Computed values

crystal  system  method  remark  result
reaction Ru(EtCp)(dmpd)* + O* → Ru(CH3C(CH2)CC(CH2)CH3)(EtCp)* + OH* on Ru(10-11)  dmpd: 2,4-dimethylpentadienyl  harmonic transition-state theory on RPBE//rev-vdW-DF2  -  log10 k<sub>fwd</sub> (s⁻¹ per site, unit coverages) at 200 °C -3.2; log10 k<sub>fwd</sub> (s⁻¹ per site, unit coverages) at 300 °C -0.3; log10 k<sub>fwd</sub> (s⁻¹ per site, unit coverages) at 400 °C 1.8; log10 of the site-normalized backward rate constant in s⁻¹ at unit coverages, 300 °C -16.4
H-transfer step from adsorbed CH<sub>3</sub>C(O)<sub>2</sub>CHC(CH<sub>3</sub>)O to the Mo(111) surface, CH<sub>3</sub>C(O)<sub>2</sub>CHC(CH<sub>3</sub>)O* → CH<sub>3</sub>C(O)<sub>2</sub>CHC(CH<sub>2</sub>)O* + H*  -  harmonic transition-state theory on optB88-vdW//rev-vdW-DF2  the same calculation in rev-vdW-DF2 missed its lab check on barriers  log10 k<sub>fwd</sub> (s⁻¹) at 200 °C 11.1; log10 k<sub>fwd</sub> (s⁻¹) at 300 °C 11.3; log10 k<sub>fwd</sub> (s⁻¹) at 400 °C 11.5; log10 of the site-normalized backward rate constant in s⁻¹ at unit coverages, 300 °C 7.5
H-H bond scission in adsorbed H<sub>2</sub> to give 2 H* on Rh(111) precovered by 9.9 O nm⁻²  surface cell area 1.01 nm²  harmonic transition-state theory on r2SCAN+rVV10//rev-vdW-DF2  the same calculation in rev-vdW-DF2 missed its lab check on clean surfaces' barriers; the layer rearranges into a higher form than its reference, and a lower one may exist; the search may have missed a lower arrangement of the layer; getting through the layer probably has a higher barrier; the slab's lower magnetic state isn't used  log10 k<sub>fwd</sub> (s⁻¹) at 200 °C 8.5; log10 k<sub>fwd</sub> (s⁻¹) at 300 °C 8.8; log10 k<sub>fwd</sub> (s⁻¹) at 400 °C 9.1; log10 of the site-normalized backward rate constant in s⁻¹ at unit coverages, 300 °C 9.6; log10 of the reactive uptake coefficient at 300 °C, excluding site blocking by the layer -2.9
breakdown of IrH(CO)<sub>2</sub> already adsorbed on iridium (111) into IrH(CO)* and CO*  -  harmonic transition-state theory on optB88-vdW//rev-vdW-DF2  the same calculation in rev-vdW-DF2 missed its lab check on barriers  log10 k<sub>fwd</sub> (s⁻¹) at 200 °C 10.0; log10 k<sub>fwd</sub> (s⁻¹) at 300 °C 10.5; log10 k<sub>fwd</sub> (s⁻¹) at 400 °C 10.8; log10 of the site-normalized backward rate constant in s⁻¹ at unit coverages, 300 °C 9.3